{"formula": "surface reaction RhCl(CO)2_ads → Rh(CO)2_ads + Cl_ads on Rh(211) with 3.7 × 10¹⁴ cm⁻² of preadsorbed Si", "case": "supercell area of 1.07 nm²", "xc": "optB88-vdW//rev-vdW-DF2", "remark": "the same calculation in rev-vdW-DF2 missed its lab check on clean surfaces' barriers; no saddle, as the path falls straight to the products", "barrier along the proposed path, relative to the gas-phase reactant [eV]": -4.35}